{"formula": "Xe(100) (Fm-3m) with a NbAs2(10-1) (C2/m) overlayer", "xc": "r²SCAN+rVV10 with HSE06 band edges", "remark": "this method failed a lab check: a barrier's change between two metals on one substrate", "electron barrier [eV]": 3.99, "hole barrier [eV]": 2.98}
{"formula": "ZnxCd1−xSe (x = 0.1875)/MgSe, coherently strained to (001)-oriented Zn0.125Cd0.875Se", "xc": "HSE06 + spin-orbit coupling", "electron barrier from the first layer into the second [eV]": 1.20, "hole barrier from the first layer into the second [eV]": 0.743, "calculated first layer's gap [eV]": 1.48, "calculated second layer's gap [eV]": 3.42}
{"formula": "Ca2Nb2O7", "sg": "Fd-3m", "xc": "DFT (r2SCAN)", "strain at the best match to 4H-SiC(0001) that keeps its symmetry [%]": 16.6, "strain at the best simple match to 4H-SiC(0001) that keeps its symmetry [%]": 16.6, "strain at the best simple match to 4H-SiC(0001) [%]": 16.6}
{"formula": "CaSe(100) (Fm-3m) on La4O4Se3(100) (Amm2)", "xc": "r²SCAN+rVV10 with HSE06 band edges", "valence offset (film less substrate) [eV]": 0.316, "conduction offset (film less substrate) [eV]": 0.933}
{"formula": "HfSe3/MoS2 heterobilayer", "xc": "r²SCAN+rVV10 with HSE06 band edges", "remark": "this method failed a lab check: barrier for holes", "hole barrier from the lower sheet into the upper [eV]": -0.520}
{"formula": "WSi2N4 monolayer on an As(0001) electrode", "xc": "r²SCAN+rVV10 with HSE06 band edges", "remark": "this method failed a lab check: a barrier's change between two contacts, against spectra", "electron barrier [eV]": 1.51, "hole barrier [eV]": 1.18}
{"formula": "Gd2BiO2(103) (I4/mmm) on a MoP2(021) (Cmc21) substrate", "xc": "r²SCAN+rVV10", "work of separation [J/m²]": 1.56, "shortest distance across [Å]": 2.14, "contact potential [eV]": -0.789}
{"formula": "SrAu2O4(110) (I41/a) on Ga2AsP(100) (P-4m2) [zincblende (110)]", "xc": "r²SCAN+rVV10 with HSE06 band edges", "valence offset (film less substrate) [eV]": -1.42, "conduction offset (film less substrate) [eV]": -0.0477}
{"formula": "CaO2(001) (I4/mmm) on a Si(111) (Fd-3m) substrate, lattice match 3", "xc": "r²SCAN+rVV10", "work of separation [J/m²]": 5.34, "shortest distance across [Å]": 1.58, "interface dipole [eV]": 0.199}
{"formula": "P63/mmc Cd(0001) on R-3m RbLaSe2(10-14), fit 2", "xc": "r²SCAN+rVV10", "remark": "this method failed a lab check: work of separation", "work of separation [J/m²]": 0.526}
{"formula": "Ru(10-10) (P63/mmc) on a B2O3(01-11) (P3121) substrate", "xc": "r²SCAN+rVV10", "shortest distance across [Å]": 2.11, "interface dipole [eV]": 0.477}
{"formula": "amorphous Al2Ba2O5 on 4H-SiC", "xc": "dielectric-dependent PBE0", "remark": "a learned potential made the glass", "calculated insulator gap [eV]": 5.55}
{"formula": "ZnSe/Zn0.5625Cd0.4375Se on ZnSe(001)", "xc": "HSE06 + spin-orbit coupling", "electron barrier from the first layer into the second [eV]": -0.457, "hole barrier from the first layer into the second [eV]": -0.105, "calculated first layer's gap [eV]": 2.32, "calculated second layer's gap [eV]": 1.76}
{"formula": "C2/m MgMoO4(110) on P-4m2 AlGaAs2(100) [zincblende (110)]", "xc": "r²SCAN+rVV10 with HSE06 band edges", "valence offset (film less substrate) [eV]": -4.26, "conduction offset (film less substrate) [eV]": -0.896}
{"formula": "CaS(100) (Fm-3m) on a BaHfN2(001) (P4/nmm) substrate", "xc": "r²SCAN+rVV10", "work of separation [J/m²]": 1.12, "shortest distance across [Å]": 2.79, "interface dipole [eV]": 2.24}
{"formula": "SrxPb1−xTiO3 (x = 0.5)/SrHfO3, coherently strained to (001)-oriented KTaO3", "xc": "a dielectric-dependent hybrid + spin-orbit coupling", "remark": "this method failed a lab check: barrier for electrons", "electron barrier from the first layer into the second [eV]": 2.29}
{"formula": "ZnPdF6(0001) (R-3) on a MoTe2(0001) (P63/mmc) substrate", "xc": "r²SCAN+rVV10", "work of separation [J/m²]": 0.570, "shortest distance across [Å]": 2.89, "interface dipole [eV]": 3.17}
{"formula": "La2SiO5(010) (P21/c) on SnO2(100) (P42/mnm)", "xc": "r²SCAN+rVV10 with HSE06 band edges", "valence offset (film less substrate) [eV]": 1.03, "conduction offset (film less substrate) [eV]": 4.42}
{"formula": "Sb3Rh on amorphous SiO2", "xc": "DFT (r2SCAN)", "remark": "a learned potential made the glass", "effective work function [eV]": 4.41, "work function of the parted electrode [eV]": 4.41, "unrelaxed work of separation [J/m²]": 0.033}
{"formula": "Ca3Al2As4", "sg": "C2/c, #15", "xc": "HSE06 with spin-orbit coupling where it matters, averaged at 300 K, over all directions", "mean hole mass in HSE06 [mₑ]": 0.32}
{"formula": "Mo3Ge on Ge(001)", "xc": "r²SCAN with HSE06 band edges", "electron barrier [eV]": 0.667, "hole barrier [eV]": -0.0142}
{"formula": "Ta(110) (Im-3m) on a ScAuSn(110) (F-43m) substrate", "xc": "r²SCAN+rVV10", "shortest distance across [Å]": 2.79, "interface dipole [eV]": 0.764}
{"formula": "Ba2MgWO6(100) (Fm-3m) on a SrTiO3(100) (Pm-3m) substrate", "xc": "r²SCAN+rVV10", "work of separation [J/m²]": 2.79, "shortest distance across [Å]": 1.87, "interface dipole [eV]": -2.80}
{"formula": "InSb(110) (F-43m) on a RbHoSe2(10-14) (R-3m) substrate", "xc": "r²SCAN+rVV10", "work of separation [J/m²]": 0.380, "shortest distance across [Å]": 2.81, "interface dipole [eV]": 0.869}